First-principles data

Task: estimate the PET-OMat-S (machine-learned potential) result for trigonal Cu3 Ni3 Sn2 (space group P-3m1) (superlattice with 2/2 periodicity).
Answer: formation energy -0.09 eV/atom

Task: estimate the TM result for monoclinic Au1 Ni3 (space group C2/m) (remark: doubtful: it includes the strain energy of another functional's geometry).
Answer: formation energy 0.13 eV/atom

Task: estimate the r²SCAN result for tetragonal Co3 Pt1 (space group I4/mmm).
Answer: formation energy -0.09 eV/atom

Q: What does SCAN+rVV10 give for Fe4Ti2SiGe (space group P4/mmm) (1 + 1 superlattice) (remark: doubtful: it includes the strain energy of another functional's geometry)?
A: The formation energy is -0.59 eV/atom.